DFT results

| Formula | Symmetry | System | Theory | Remark | Result | measured |
|---|---|---|---|---|---|---|
| orthorhombic ordered W0.5Mo0.5S2 | Pmma | - | rev-vdW-DF2 | - | mass density 6.288 g/cm³; avg. NN distance rNN 2.412 Å; lattice parameter a 12.38 Å; unit cell dimension b 3.170 Å; c-axis lattice parameter 5.492 Å; mean distance between the sulfur site and the 3 closest atoms 2.413 Å | - |
| monoclinic Zn5Ge3O8 | Cm | - | rVV10 | - | mass density 4.766 g/cm³; avg. NN distance rNN 1.950 Å; lattice parameter a 5.664 Å; unit cell dimension b 5.592 Å; c-axis lattice parameter 14.87 Å; ∠(a, c) of the conventional cell 95.51 degrees | - |
| cubic MnAu | Pm-3m | +0.5% axial strain in the [001] direction | DFT-LDA | - | mass density 13.97 g/cm³; avg. NN distance rNN 2.689 Å; smallest first-neighbour distance of gold 2.689 Å; maximum distance from Au to its first-shell neighbors 2.689 Å; ⟨ε⊥⟩ -0.244 % | - |
| cubic PtAg3 | Pm-3m | - | DFT (PBEsol) | doubtful | mass density 13.39 g/cm³ | - |
| rhombohedral Ga3ScO6 | R-3 | - | DFT (PBEsol) | - | mass density 5.703 g/cm³; avg. NN distance rNN 1.947 Å; lattice parameter a 5.087 Å; c-axis lattice parameter 27.29 Å | - |
| InN | - | - | DFT (PBE) | - | mass density 6.699 g/cm³; avg. NN distance rNN 2.179 Å; lattice parameter a 3.573 Å; c-axis lattice parameter 5.777 Å; mean distance between the nitrogen site and the 4 closest atoms 2.181 Å | density 6.88 g/cm³ (wurtzite, 300 K), a = 3.548 Å (hexagonal) |
| AuGaS2 | P4/nmm | - | PBE+D3(BJ) | - | mass density 7.823 g/cm³; avg. NN distance rNN 2.512 Å; lattice parameter a 3.642 Å; c-axis lattice parameter 10.59 Å; mean distance between the sulfur site and the 6 closest atoms 2.602 Å | - |
| orthorhombic Ga2AsCl | Pmn21 | - | rev-vdW-DF2 | - | mass density 4.701 g/cm³; avg. NN distance rNN 2.437 Å; lattice parameter a 4.022 Å; unit cell dimension b 8.578 Å; c-axis lattice parameter 5.115 Å; mean distance between the arsenic site and the 3 closest atoms 2.501 Å | - |
| trigonal Cu2ZnPbO4 | P-3m1 | - | DFT (PBEsol) | - | mass density 6.877 g/cm³; avg. NN distance rNN 1.888 Å; lattice parameter a 3.344 Å; c-axis lattice parameter 11.56 Å; mean distance between the lead site and the 6 closest atoms 2.321 Å | - |
| orthorhombic AgCu2Br3 | Cmcm | - | r2SCAN meta-GGA | - | mass density 5.113 g/cm³; avg. NN distance rNN 2.554 Å; unit cell dimension b 13.09 Å; c-axis lattice parameter 4.873 Å; mean distance between the silver site and the 8 closest atoms 3.021 Å | - |
| trigonal Y2InGaO6 | P-3m1 | - | DFT (PBEsol) | - | mass density 5.449 g/cm³; avg. NN distance rNN 2.169 Å; lattice parameter a 3.556 Å; c-axis lattice parameter 12.76 Å; mean distance between the yttrium site and the 5 closest atoms 2.142 Å | - |
| cubic MoO2 | Fm-3m | - | r²SCAN+D3(BJ) | - | mass density 7.142 g/cm³; avg. NN distance rNN 2.130 Å; lattice parameter a 4.919 Å; minimum distance from Mo to any other atom 2.130 Å | MoO2 (tugarinovite, P21/c): density 6.46 g/cm³ |
| trigonal InGa2SbAs2 | P3m1 | - | DFT (PBE) | - | mass density 5.242 g/cm³; avg. NN distance rNN 2.542 Å; lattice parameter a 4.282 Å; c-axis lattice parameter 10.49 Å; mean distance between the antimony site and the 4 closest atoms 2.702 Å | - |
| rhombohedral As2Te2O | R3m | - | PBE+D3(BJ) | - | mass density 6.597 g/cm³; avg. NN distance rNN 2.610 Å; lattice parameter a 3.793 Å; c-axis lattice parameter 25.52 Å; mean distance between the oxygen site and the 3 closest atoms 2.471 Å | - |
| CdTe | P63/mmc | - | PBE+D3(BJ) | - | mass density 7.199 g/cm³; avg. NN distance rNN 3.025 Å; lattice parameter a 4.256 Å; c-axis lattice parameter 7.059 Å; minimum distance from Cd to any other atom 3.025 Å | CdTe (F-43m): density 5.86 g/cm³ (300 K) |
| cubic Sc3LaN | Pm-3m | - | DFT-LDA | - | mass density 5.104 g/cm³; avg. NN distance rNN 2.459 Å; lattice parameter a 4.541 Å; mean distance between the lanthanum site and the 12 closest atoms 3.211 Å | - |